Q: What does DD-PBE0 give for oxygen interstitial in a-InGaZnO₄ (at a site where it rests at charge 0 as a peroxide ion, with O bonded to Ga at 1.94 Å, In at 2.21 Å, and O bonded to In at 2.10 Å, Zn at 2.17 Å) (remark: a learned potential made the glass; not checked against measurements, and a related check on crystals missed; a single hole may be bound too weakly; one site in one model)?
A: The effective correlation energy U is -0.80 eV.

Q: What does r²SCAN give for Ag at the Cu/TaN coincidence phase boundary, (111) plane of Cu against the N-terminated (0001) plane of WC-type TaN (one solute atom per 0.66 nm², matched at 4:3 surface cells, rotated by 30°, TaN strained by -0.6% and -0.6%) (remark: this method missed its lab check; an idealized interface, with no sites tried inside the TaN; the fracture surfaces are metastable; the host has moments that may be an artifact)?
A: The Rice-Wang change in the work of separation per solute atom (negative if embrittling) (solute on the TaN fracture surface) is 0.27 eV and the change in the work of separation per area (solute on the TaN fracture surface) is 0.07 J/m².

Task: estimate the r²SCAN+rVV10 result for (cyclopentadienyl)tris(dimethylamido)hafnium adsorbed on a full inhibitor layer of iodoethane (bound by EtI → C2H5* + I*; 2.7 per nm²), less one molecule per cell, on Cu(111) (clean surface) (1.48 nm² cell).
Answer: shortest distance from the molecule's C to the surface's Cu 2.54 Å, height of the precursor's Hf above the undisturbed layer's top heavy atom 2.1 Å and net Bader charge of the adsorbed molecule 0.07 e

Task: estimate the r²SCAN result for interstitial H near the interface of HfO2/SiO2 on Si0.75Ge0.25(001) strained to Si (0.4 Å into the Si0.75Ge0.25 from interface 4, the lower (001) face of Si0.75Ge0.25 against SiO2, bonded to 2 Si at charge +1, bonded to 1 Si at charge -1) (remark: one site in one model; shallow levels aren't counted; its depth differs with its charge).
Answer: stable charge across the gap of Si0.75Ge0.25 -1 e

Q: What does PBE0-D3(BJ)//ωB97X-D3(BJ) give for the gas-phase dissociation EtCpH → C6H7 (SMILES [CH2]C1=CC=CC1) + CH3 (parent molecule: 1-ethylcyclopentadiene) (remark: not checked against measurements)?
A: The bond dissociation energy at 0 K is 2.81 eV.

Task: estimate the HSE06 on r²SCAN+rVV10 geometries result for a two-dimensional NbOBr₂ monolayer with the NbOI₂-type lattice (at +1% biaxial strain, relaxed from a polar start) (remark: not checked against measurements).
Answer: valence band maximum relative to the vacuum above (at X) -6.379 eV and conduction band minimum relative to the vacuum above (at Y) -4.507 eV

Q: What does r²SCAN give for a free-standing 0.78 nm thick (111) film of Ru-Al compound RuAl (space group Pm-3m, no. 221) (9 atomic layers, both faces Al-terminated, with 6.5 N atoms/nm² adsorbed in an ordered layer on the top face, 300 K, current along [10-1]) (remark: not checked against measurements; the adsorbed layer is unstable against desorbing as molecules)?
A: The ballistic conductance per width (Fermi level shifted by -0.2 eV) is 5.80 G₀/nm, the ballistic conductance per width (Fermi level shifted by -0.1 eV) is 5.14 G₀/nm, the ballistic conductance per width (Fermi level shifted by +0.1 eV) is 4.33 G₀/nm and the ballistic conductance per width (Fermi level shifted by +0.2 eV) is 4.77 G₀/nm.

Q: What does r²SCAN+rVV10 give for wurtzite AlN co-doped with Mg (8.33% of cation sites) and Si (8.33% of cation sites) ((0001) film at -2% biaxial strain, one quasi-random Al40Mg4Si4N48 cell)?
A: The mean Born effective charge of Al (perpendicular to c) is 2.53 e, the mean Born effective charge of Al (along c) is 2.67 e, the mean Born effective charge of Mg (perpendicular to c) is 1.81 e, the mean Born effective charge of Mg (along c) is 1.93 e, the mean Born effective charge of Si (perpendicular to c) is 3.09 e and the mean Born effective charge of Si (along c) is 3.22 e.

Q: What does rev-vdW-DF2 give for CH3CH adsorbed on Mo(321)?
A: The shortest bond from adsorbate C to surface Mo is 2.17 Å, the shortest bond from adsorbate H to surface Mo is 2.00 Å, the longest C-H bond length within the adsorbate is 1.16 Å and the C-C bond length within the adsorbate is 1.52 Å.

Task: estimate the r²SCAN result for an In atom (bonded to 4 O; to 5 O without the defect; 2.16 Å from the defect) at an O vacancy (charge 0; the missing O was bonded to 2 In and 2 Zn; nearest metals In at 1.7 Å, Zn at 2.1 Å, In at 2.2 Å, Zn at 2.6 Å and Ga at 3.2 Å) in a-InGaZnO (In:Ga:Zn = 3:1:1) (remark: not checked against measurements; a learned potential made the glass; with the core hole its sign may differ).
Answer: initial-state In 1s binding-energy shift (relative to its element's mean in the defect-free film) 0.80 eV and initial-state In 1s binding-energy shift (relative to the same atom without the defect) 0.42 eV

Task: estimate the ωB97X-D3(BJ) result for gas-phase SiH₄ activation by CoCl₂ through oxidative addition to yield CoH(SiH₃)Cl₂.
Answer: transition-state entropy at 298 K and 1 bar (relative to the separated reactants, sextet path) -99.1 J/(mol K) and zero-point contribution to the transition-state enthalpy (relative to the separated reactants, sextet path) -6.0 kJ/mol

Task: estimate the PBE0-D3(BJ) result for gaseous SnMe3I.
Answer: dipole moment 3.26 D, HOMO energy -7.12 eV, computed HOMO-LUMO gap 6.48 eV, zero-point energy 285.5 kJ/mol, standard entropy at 298 K 422 J/(mol K) and harmonic wavenumber of the strongest infrared band 792 cm-1

Task: estimate the scalar-relativistic CCSD(T) result for an isolated pair of neutral Y and Cs atoms (lowest electronic state found, relative to the separate atoms) (remark: not checked against measurements; less sure, as one determinant describes the pair poorly).
Answer: interaction energy (2.4 Å apart) 2.472 eV, interaction energy (2.6 Å apart) 1.231 eV and interaction energy (2.8 Å apart) 0.588 eV

Q: What does ωB97M-V/C-PCM//B3LYP-D4 give for Ge–O hydrolysis (cluster: Ge(OH)F₂-OGe(OH)₃, model for: GeO₂, reagent and solvent: water) (3 further explicit waters, in pure water, associative path) (remark: this method missed its lab check)?
A: The Gibbs energy barrier at 25 °C (largest rise from the reactants or any minimum reached first, even off the path) is 24.2 kJ/mol and the log10 of the Eyring rate per bond in s⁻¹ (25 °C, in pure water) is 8.6.

Q: What does r²SCAN give for an O atom (neighbours Zn at 1.89 Å (which has 4 O), Zn at 1.96 Å (4 O), In at 2.19 Å (6 O), In at 2.39 Å (6 O); 2.31 Å from the defect) with the most spin in its sphere at interstitial H (charge 0; as H on metal; nearest metals Zn at 1.8 Å, In at 2.0 Å, Zn at 3.1 Å, In at 3.1 Å and Zn at 3.1 Å) in a-InGaZnO (In:Ga:Zn = 4:2:3) (remark: a learned potential made the glass; the structure isn't a minimum in HSE06; this form is never the stable one in HSE06)?
A: The isotropic ¹⁷O hyperfine coupling is -35.0 MHz, the principal ¹⁷O hyperfine value (smallest in size) is 3.0 MHz, the principal ¹⁷O hyperfine value (middle in size) is 4.0 MHz and the principal ¹⁷O hyperfine value (largest in size) is -113 MHz.

Task: estimate the r²SCAN+rVV10 result for a surface C atom (bonded to 3 H, and to C of the adsorbate; 1.1 Å below the adsorbate-free surface's top heavy atom) beside reacted EtCOOH (turned into C4H9O2 (with CH3 from the slab, on Si)) on α-cristobalite SiO₂(101) surface with 2.4 OSi(CH3)3 and 2.4 OH groups per nm² (coverage 0.61 per nm²) (remark: one of several forms of this termination; other products may be lower).
Answer: bond length C-H 1.09 Å and bond length C-C (to the adsorbate) 1.52 Å

Task: estimate the rev-vdW-DF2 result for Co(CH₂CHCH)(CO)₃* dissociation into Co(CO)₃* and CH₂CHCH* on the Al/Co-terminated CoAl(110) surface (remark: this method puts whole depositions too far uphill; the program warned about an electronic state).
Answer: reaction energy (each species adsorbed separately) -0.07 eV

Task: estimate the ωB97X-D3(BJ) result for gaseous Zr(NH2)2(NMe2)2⁺ (doublet, cation of: diamidobis(dimethylamido)zirconium).
Answer: zero-point energy 5.778 eV

Q: What does RPBE//rev-vdW-DF2 give for the reaction SiH2F2* → SiHF2* + H* on Si-terminated tetragonal WSi2(112) (remark: not checked against measurements)?
A: The reaction energy (each species adsorbed separately) is -1.11 eV.

Q: What does a mean-field microkinetic model on optB88-vdW//rev-vdW-DF2 (worse than guessing on published processes) give for thermal ALD of PtSi on Si-terminated PtSi(011) (axes b < a < c) from Pt(CH3)3Cp, then Si2Cl6, then H2 (doses: 10 Pa for 2 s then 100 Pa for 10 s then 100 Pa for 10 s, with 5 s purges) (remark: this model missed its lab check; the model has no sink for the precursor's carbon, so any that stays limits growth; saturation is unsure, as dense layers rebuild the surface; no growth of PtSi, with solid SiC favoured; that may be false, as this functional puts deposition too far uphill)?
A: The net Pt growth per cycle (100 °C) is 0.00 atoms/nm² and the net Si growth per cycle (100 °C) is 0.00 atoms/nm².

Task: estimate the r²SCAN + Boltzmann transport with electron-phonon scattering result for NiSi (space group Pmmn) (axes a < b < c) (remark: this method missed its lab check).
Answer: phonon-limited resistivity at 295 K (along a) 11.4 μΩ cm, phonon-limited resistivity at 295 K (along b) 11.0 μΩ cm, phonon-limited resistivity at 295 K (along c) 6.82 μΩ cm, phonon-limited resistivity at 295 K (from the conductivity's mean over directions) 9.21 μΩ cm and electron mean free path at 295 K, as ρλ over the phonon-limited resistivity 14.5 nm

Q: What does r²SCAN+rVV10 give for a C atom (bonded to H and 2 C, and to Ru of the surface; one of 2 alike) of intact adsorbed pyridine on bare Ru(0001) slab (coverage 0.99 per nm²)?
A: The bond length C-H is 1.08 Å, the shortest bond length C-C is 1.43 Å, the longest bond length C-C is 1.44 Å, the bond length C-Ru (to the surface) is 2.15 Å and the height above the adsorbate-free surface's top heavy atom is 2.2 Å.

Q: What does ωB97M-V//ωB97X-D3(BJ) give for the polar dissociation of an isolated AlCl₂(PH₃) molecule to AlCl₂⁻ and PH₃⁺ by electron impact (remark: not checked against measurements)?
A: The thermochemical threshold energy at 0 K is 7.87 eV.

Q: What does r²SCAN+rVV10 give for the reaction Mo(PhEt)2 → Mo(PhEt)* + PhEt* (Mo(PhEt)2 = bis(ethylbenzene)molybdenum) at a full inhibitor layer of butylphosphonic acid (bound by BuPO3H2 → PC4H10O3* + ½ H2; 5.6 per nm²) on bare TiN(100) slab (1.78 nm² cell) (remark: not checked against measurements; a surface atom is drawn up, over an unknown barrier; from a constrained structure, not a true saddle; its electronic state is in doubt; the inhibitors move aside, over an unknown barrier)?
A: The transition-state energy (relative to the separated reactants) is 10.49 eV, the activation barrier (from the adsorbed state) is 11.00 eV and the shift of the transition-state energy by the inhibitor (inhibited less uninhibited surface, each at its best site) is 10.51 eV.